| Compound | Symmetry | Case | Functional | Remark | Result | lab value |
|---|---|---|---|---|---|---|
| ordered Mg₀.₅Hg₀.₅SiP₂ | I4̄ | - | DFT-PBEsol | - | long-wavelength refractive index (mean over directions) 3.347 | - |
| Zn5S4Te | I-4 | - | DFT-PBEsol | - | long-wavelength refractive index (mean over directions) 2.603 | - |
| In₂N₇Sc₄Y | R3m | - | DFT-PBEsol | - | long-wavelength refractive index (mean over directions) 3.140 | - |
| HfMgO₆Y₂ | R3̄ | - | DFT-PBEsol | - | long-wavelength refractive index (mean over directions) 2.058; birefringence (extraordinary less ordinary index) -0.225 | - |
| Ba₃O₉Sc₄ | R3̄ | - | DFT (r2SCAN) | - | long-wavelength refractive index (mean over directions) 2.081; birefringence (extraordinary less ordinary index) 0.058 | - |
| Al₂AsGaN₂ | P2₁ | - | DFT-PBEsol | - | long-wavelength refractive index (mean over directions) 2.838 | - |
| Cs2RbWO3F3 | R3 | - | DFT (r2SCAN) | - | long-wavelength refractive index (mean over directions) 1.602; birefringence (extraordinary less ordinary index) -0.055 | - |
| O₈SiSn₆ | F4̄3m | [110]–[001] shear strain: +2.25% | DFT (r2SCAN) | doubtful: the cells may differ in a second way, such as a distortion that only some of them made, so their differences needn't come from the stated change | long-wavelength refractive index (mean over directions) 2.221 | - |
| Al₂CO | I4̄2d | - | DFT-PBEsol | - | long-wavelength refractive index (mean over directions) 2.389; birefringence (extraordinary less ordinary index) -0.041 | Al2CO (hexagonal, P63mc): refractive index 2.16 (at 589 nm, along c) |
| GeMgN₂ | I4̄2d | - | DFT-PBEsol | - | long-wavelength refractive index (mean over directions) 2.266; birefringence (extraordinary less ordinary index) 0.087 | - |
| ordered Hg₀.₅Zn₀.₅SiP₂ | I4̄ | - | DFT-PBEsol | - | long-wavelength refractive index (mean over directions) 3.512 | - |
| O₂Si | C222₁ | under uniaxial strain of +4.5% in the [001] direction | r²SCAN+D3(BJ) | - | long-wavelength refractive index (mean over directions) 1.458 | unstrained O2Si (amorphous, fused silica glass): refractive index 1.458 (at 589 nm) |
| zinc-blende AlP | F4̄3m | biaxial ε∥ = +3%, (111) plane | DFT-PBEsol | - | long-wavelength refractive index (mean over directions) 2.906; birefringence (extraordinary less ordinary index) -0.053 | unstrained AlP (zincblende, F-43m): refractive index 3 (at 500 nm) |
| ordered BaS₀.₅Se₀.₅ | P4/mmm | - | DFT (r2SCAN) | - | long-wavelength refractive index (mean over directions) 2.137; birefringence (extraordinary less ordinary index) -0.002 | - |
| Al₂CuNaO₄ | R3̄m | m/n superlattice, m = 1, n = 1 | DFT-PBEsol | - | long-wavelength refractive index (mean over directions) 1.978 | - |
| HfN₂Zn | I4̄2d | - | DFT-PBEsol | - | long-wavelength refractive index (mean over directions) 2.632; birefringence (extraordinary less ordinary index) 0.061 | - |